Computed values

C40 tantalum digermanide by DFT-HSE06 -> electronic DOS in a window of about ±0.2 eV centered on the Fermi energy 0.305 states/eV per atom